We ran r2SCAN meta-GGA on Cr at the Cu/TiN coincidence phase boundary with (111) planes facing each other and N-terminated TiN (one solute atom per 0.66 nm², with TiN strained -2.4% and -2.4% to fit a 4:3 surface-cell match at 30° rotation) (remark: not checked against measurements; an idealized interface, with no sites tried inside the TiN; the two sides sheared, so it depends on the coverage) and found that its surface segregation energy, substitutional solute in bulk Cu to the TiN fracture surface, negative if bound is -2.20 eV. We ran r2SCAN meta-GGA on selenium segregated at the Cu(111)∥Ru(0001) coincidence interface (A = 0.72 nm² per solute, coincidence lattice of 13:12 surface meshes, azimuthal rotation 16.1°, Ru strained by -2.7% and -2.7%) (remark: not checked against measurements; an idealized interface, with no sites tried inside the Ru; the conductor would break within itself first) and found that its free-surface segregation energy of a substitutional solute in copper, segregated to the Cu fracture surface (negative if bound) is -2.35 eV.